r2SCAN meta-GGA gives tetragonal Al2 Mg1 O10 Te2 (P42/mnm) a formation energy per atom of -2.11 eV atom⁻¹.
r2SCAN meta-GGA gives tetragonal As4 Ge2 Si1 (I-4) a formation energy per atom of -0.02 eV atom⁻¹.
r2SCAN meta-GGA gives trigonal C1 Re2 V2 (P-3m1) a formation energy per atom of -0.32 eV atom⁻¹.
r2SCAN meta-GGA predicts that orthorhombic Al6 Nb1 Zr1 (Cmmm) has a formation energy per atom of -0.47 eV atom⁻¹.
r2SCAN meta-GGA predicts that tetragonal As2 In1 Y2 (P4/nmm) has a formation energy per atom of -1.33 eV atom⁻¹.
r2SCAN meta-GGA predicts that FeB-type TiSi has a formation energy per atom of -0.80 eV atom⁻¹. Experimentally, it has a formation enthalpy of -39.2 kcal/mol (orthorhombic).
r2SCAN meta-GGA gives ZnInNS (Pca21) a formation energy per atom of -0.51 eV atom⁻¹.
HSE06 hybrid DFT gives cubic Bi2 Cd2 O7 (Fd-3m) a formation energy per atom of -0.83 eV atom⁻¹.
r2SCAN meta-GGA predicts that tetragonal Co2 Fe1 Mn5 Ni4 (P4/mmm) has a formation energy per atom of -0.22 eV atom⁻¹.
r2SCAN meta-GGA predicts that tetragonal Ge2 In1 Y2 (P4/mbm) has a formation energy per atom of -0.81 eV atom⁻¹.
r2SCAN meta-GGA gives rhombohedral C3 Ti7 (R-3m) a formation energy per atom of -0.64 eV atom⁻¹.
r2SCAN meta-GGA gives Zr2W3Al (Amm2) a formation energy per atom of -0.20 eV atom⁻¹.
r2SCAN meta-GGA gives Ta8Ge (R-3) a formation energy per atom of -0.03 eV atom⁻¹.
r2SCAN meta-GGA gives NiAs-type ZrTe a formation energy per atom of -0.96 eV atom⁻¹.
r2SCAN meta-GGA predicts that Zr3AlO (Pm-3m) has a formation energy per atom of -1.26 eV atom⁻¹.
r2SCAN meta-GGA gives orthorhombic B3 Y1 (Pmc21) a formation energy per atom of -0.60 eV atom⁻¹.